First-principles data

| compound | symmetry | system | method | result |
|---|---|---|---|---|
| LaYSn6 | Fm-3m, no. 225 | - | DFT-r2SCAN | computed bandgap energy 0.00 eV |
| Mn15O16 | Cmmm, no. 65 | - | r2SCAN+U | shear elastic modulus 64 GPa; elastic modulus 168 GPa |
| Gd3AlO | Pm-3m, no. 221 | - | DFT-r2SCAN | shear elastic modulus 50 GPa; elastic modulus 126 GPa |
| HfPd2 | I4/mmm | (001) surface | DFT-r2SCAN | workfunction 4.48 eV |
| Sc3As2Se | Immm, no. 71 | - | DFT-r2SCAN | magnetization M 0.00 μB per atom |
| NdNiGe | Pnma, no. 62 | - | DFT-r2SCAN | bulk modulus K 84 GPa |
| orthorhombic SiSe2 | Ibam | (110) surface | r2SCAN+rVV10 | surface energy γ 0.12 J/m^2 |
| Ni2Pt7 | P-31m | (0001) surface, slab: large | RPBE | adsorption energy of atomic hydrogen at the GGA-RPBE level -0.11 eV; adsorption energy of atomic sulfur at the GGA-RPBE level -0.86 eV; hydrogen adsorption energy minus sulfur adsorption energy calculated with the RPBE functional 0.74 eV |